1. CoNi2Zn (P4/mmm), (110) surface, 5.3 Å film: optPBE-vdW total magnetic moment per atom 0.64 μB per atom
2. tetragonal IrRh₂Ni₅ (I4/mmm, tetragonal): r2SCAN meta-GGA total magnetic moment per atom 0.78 μB per atom
3. tetragonal MoCo₈(101) (I4/mmm, tetragonal), 12.7-Å-thick slab: BEEF-vdW (remark: doubtful) total magnetic moment per atom 1.12 μB per atom
4. trigonal Ir₂Co₂PbGeO₁₂ (P31m, trigonal): HSE06 hybrid DFT total magnetic moment per atom 0.11 μB per atom
5. Fe4Pt2Pd2GaSi2Ge (I4mm): DFT (PBEsol) total magnetic moment per atom 0.67 μB per atom
6. TiFe₂Rh, (110)-oriented slab, approximately 8 Å thick, with Mn on the outermost Fe sites: r2SCAN meta-GGA (remark: doubtful) total magnetic moment per atom 1.42 μB per atom
7. monoclinic VSn₂Se₆ (C2/m, monoclinic): DFT-LDA total magnetic moment per atom 0.11 μB per atom
8. NaVF4 (P21/c), (001) surface, 11.0 Å film: HISS total magnetic moment per atom 0.33 μB per atom
9. monoclinic MnFe₇Pd₆Ni₂ (C2, monoclinic): DFT (PBEsol) total magnetic moment per atom 1.65 μB per atom
10. orthorhombic LuFeO₃ (Pnma, orthorhombic): optPBE-vdW total magnetic moment per atom 0.67 μB per atom [experiment: saturation moment per atom 0.0108 μB (orthoferrite, in a saturating field, weak ferromagnetic moment of canted antiferromagnet)]
11. hexagonal ScCo₂(101̄0) (P6₃/mmc, hexagonal), 12.4-Å-thick slab: r2SCAN meta-GGA total magnetic moment per atom 0.85 μB per atom
12. Fe₄CoAl, (110)-oriented slab, ca. 8 Å thick: r2SCAN meta-GGA total magnetic moment per atom 2.04 μB per atom